DFT results

With r²SCAN, we obtain for Ce on B's site in Al7BN8 [Cm] (an ordered alloy) a distance from the Ce atom to its nearest neighbour, N (charge +1) of 2.19 Å, a displacement of the Ce atom from the lattice site (charge +1) of 0.15 Å, a distance from the Ce atom to its nearest neighbour, N (charge 0) of 2.28 Å, a displacement of the Ce atom from the lattice site (charge 0) of 0.13 Å, a distance from the Ce atom to its nearest neighbour, N (charge -2) of 2.26 Å and a displacement of the Ce atom from the lattice site (charge -2) of 0.10 Å.